Calculated properties

Q: What does transition-state theory on r2SCAN+rVV10 give for the reaction [C4H9O3P]H* + MoCl5 → [C4H9O3P]MoCl4* + HCl at a full inhibitor layer of butylphosphonic acid (bound by BuPO3H2 + OH* → PC4H10O3* + H2O; 3.3 per nm²), less one molecule per cell, on amorphous HfO₂ surface with an OH density of 6.7 nm⁻² (1.19 nm² cell, gas at 10 Pa) (remark: not checked against measurements; from a constrained structure, not a true saddle; one patch of a glass that a learned potential made; the true top may be higher; with estimated vibrations)?
A: The log10 of the net rate per site in s⁻¹, ignoring competing reactions (250 °C) is -6.0, the log10 of the net rate per site in s⁻¹, ignoring competing reactions (400 °C) is -5.1 and the log10 of the net rate per site in s⁻¹, ignoring competing reactions (550 °C) is -4.5.

Task: estimate the transition-state theory on optB88-vdW//r2SCAN+rVV10 result for the reaction N-H* + RuO4 → N-RuO3(OH)* on (111)-oriented TiN terminated by a full monolayer of NH instead of the next plane of nitrogen (0.93 nm² cell, gas at 10 Pa) (remark: r2SCAN+rVV10 missed its lab check on sticking probabilities; a structure isn't fully relaxed; includes a rearrangement of the surface; other bonds change too; the product can fall back, so it assumes a further step that takes 1 s).
Answer: log10 of the net rate per site in s⁻¹, ignoring competing reactions (150 °C) 2.6, log10 of the net rate per site in s⁻¹, ignoring competing reactions (250 °C) 2.0, log10 of the net rate per site in s⁻¹, ignoring competing reactions (350 °C) 1.6 and log10 of the net rate per site in s⁻¹, ignoring competing reactions (450 °C) 1.3

Task: estimate the transition-state theory on optB88-vdW//r2SCAN+rVV10 result for the reaction [C4H10N]* + Hf(NMe2)4 → NMe2* + [C4H10N]Hf(NMe2)3 (Hf(NMe2)4 = tetrakis(dimethylamido)hafnium) at a full inhibitor layer of butylamine (bound by BuNH2 → C4H10N* + ½ H2; 6.1 per nm²) on bare W(110) (1.48 nm² cell, gas at 10 Pa) (remark: not checked against measurements; an inhibitor lifts off the surface, over an unknown barrier; from a constrained structure, not a true saddle; the final products' energy is unknown; with estimated vibrations).
Answer: log10 of the net rate per site in s⁻¹, ignoring competing reactions (150 °C) -93.1, log10 of the net rate per site in s⁻¹, ignoring competing reactions (250 °C) -76.6 and log10 of the net rate per site in s⁻¹, ignoring competing reactions (350 °C) -65.4

Q: What does transition-state theory on rev-vdW-DF2//r2SCAN+rVV10 give for the reaction Mo(CO)6 → MoC6O6(NH2)* (in which the surface's Si-N bond parts, with what it took from the surface in brackets) at a full inhibitor layer of butanoic acid (bound by nPrCOOH + NH2* → C4H7O2* + NH3; 4.3 per nm²) on amorphous Si₃N₄ film surface with NH₂ and NH site densities of 4.3 and 4.3 nm⁻², respectively (1.16 nm² cell, gas at 10 Pa) (remark: not checked against measurements; an unconfirmed saddle; its edge-sharing tetrahedra may be unusually reactive; one patch of a glass that a learned potential made; the product can fall back, so it assumes a further step that takes 1 s; the slab has a lower form; with estimated vibrations)?
A: The log10 of the net rate per site in s⁻¹, ignoring competing reactions (150 °C) is -25.1, the log10 of the net rate per site in s⁻¹, ignoring competing reactions (250 °C) is -22.1 and the log10 of the net rate per site in s⁻¹, ignoring competing reactions (350 °C) is -20.7.

Task: estimate the transition-state theory on rev-vdW-DF2//r2SCAN+rVV10 result for the reaction O-H* + MoO2Cl2 → O-MoO2Cl* + HCl at a full inhibitor layer of (dimethylamino)trimethylsilane (bound by SiMe3(NMe2) + H* → SiC3H9* + C2H7N; 2.5 per nm²) on SiO₂(101) (α-cristobalite, 4.9 single SiOH/nm²) (1.63 nm² cell, gas at 10 Pa) (remark: not checked against measurements; with estimated vibrations).
Answer: log10 of the net rate per site in s⁻¹, ignoring competing reactions (250 °C) -9.1, log10 of the net rate per site in s⁻¹, ignoring competing reactions (400 °C) -7.5 and log10 of the net rate per site in s⁻¹, ignoring competing reactions (550 °C) -6.5

Task: estimate the transition-state theory on HSE06-D3(BJ)//r2SCAN+rVV10 result for the reaction [C4H10O3P]* + Mo(CO)6 → [C4H10O3P]Mo(CO)5* + CO at a full inhibitor layer of butylphosphonic acid (bound by BuPO3H2 + OH* → PC4H10O3* + H2O; 5.4 per nm²), less one molecule per cell, on amorphous Al2O3 with 7.2 OH per nm² (1.11 nm² cell, gas at 10 Pa) (remark: not checked against measurements; no saddle was found; one patch of a glass that a learned potential made; the products lie above the transition state; the reference layer relaxed to a lower form; the slab has a lower form; with estimated vibrations).
Answer: log10 of the net rate per site in s⁻¹, ignoring competing reactions (150 °C) -15.2, log10 of the net rate per site in s⁻¹, ignoring competing reactions (250 °C) -12.3 and log10 of the net rate per site in s⁻¹, ignoring competing reactions (350 °C) -10.3

Task: estimate the transition-state theory on rev-vdW-DF2//r2SCAN+rVV10 result for the reaction SiH2(NEt2)2 → SiH(NEt2)2* + H* (SiH2(NEt2)2 = bis(diethylamino)silane) at a full inhibitor layer of aniline (bound by aniline → C6H6N* + ½ H2; 1.9 per nm²) on bare Ru(0001) (1.57 nm² cell, gas at 10 Pa) (remark: not checked against measurements; assumes that the H is carried off; with estimated vibrations).
Answer: log10 of the net rate per site in s⁻¹, ignoring competing reactions (150 °C) 4.3, log10 of the net rate per site in s⁻¹, ignoring competing reactions (250 °C) 4.2 and log10 of the net rate per site in s⁻¹, ignoring competing reactions (350 °C) 4.2

Q: What does transition-state theory on r2SCAN+rVV10 give for the reaction SiPh(OMe)3 → SiPh(OMe)2* + OMe* (SiPh(OMe)3 = trimethoxy(phenyl)silane) on clean (110) facet of Mo (1.12 nm² cell, gas at 10 Pa) (remark: this method missed its lab check on sticking probabilities; crowded by its periodic images; the product can fall back, so it assumes a further step that takes 1 s)?
A: The log10 of the net rate per site in s⁻¹, ignoring competing reactions (150 °C) is 4.3, the log10 of the net rate per site in s⁻¹, ignoring competing reactions (250 °C) is 4.2, the log10 of the net rate per site in s⁻¹, ignoring competing reactions (350 °C) is 3.9 and the log10 of the net rate per site in s⁻¹, ignoring competing reactions (450 °C) is 3.5.